Calculated properties

Q: What does B3LYP-D4/C-PCM with 12 explicit outer waters give for [WF2(OH)2(H2O)2] in aqueous solution (triplet state, octahedral geometry)?
A: The mean W–F bond distance is 2.013 Å, the mean tungsten–oxygen distance for coordinated OH⁻ is 1.958 Å, the mean W–O(water) bond distance is 2.173 Å, the number of H-bonds donated to outer-shell waters is 6 and the number of hydrogen bonds accepted from outer-sphere water molecules is 5.